Calculated properties

crystal	symmetry	case	theory	result
orthorhombic Nb3CuAu2Zn6	Cmmm, no. 65	-	r²SCAN	mean distance from Au to its 12 nearest neighbours 2.758 Å
rhombohedral Ge4SSeTe2	R3m, no. 160	-1% isotropic strain within the (0001) plane	r²SCAN	theoretical smallest direct gap 0.818 eV